Simulation summary

Crystal; Case; Functional; Remark; Result
α-cristobalite SiO2(101) with 4.9 single silanols per nm²; "band of the Si-O stretch of OH bonded to Si (mixed with the bend of OH bonded to Si; motion of the slab's own bonds; the lower in wavenumber of 2 such; one mode per cell) at the reacting site before the step O-HfCl3* + Me2NNH2 → O-HfCl2(NHNMe2)* + HCl (earlier: HfCl4 binds at O-H and loses Cl as HCl), 1.6 nm² cell"; rev-vdW-DF2; -; bond length averaged over the stretching bonds 1.642 Å
amorphous HfO2 with 6.7 F per nm²; band of the Hf-F stretch of F bonded to two Hf (3 modes per cell), 1.2 nm² cell; rev-vdW-DF2; one small patch, and a learned potential made the glass; bond length averaged over the stretching bonds 2.094 Å
β-Si3N4(0001) covered with NH2 (6.0 nm⁻²) and NH (6.0 nm⁻²); band of the N-H stretch of weakly hydrogen-bonded NH bonded to two Si (2 modes per cell) at the reacting site before the step Ru(dmbd)(CO)3 → Ru(dmbd)(CO)2* + CO (dmbd = 2,3-dimethylbutadiene), 1.5 nm² supercell; r2SCAN+rVV10; -; "bond length averaged over the stretching bonds 1.021 Å; k_∥ (Cartesian, interatomic, along the bond) 38.1 eV/Å²; HB length (H...N) 2.24 Å"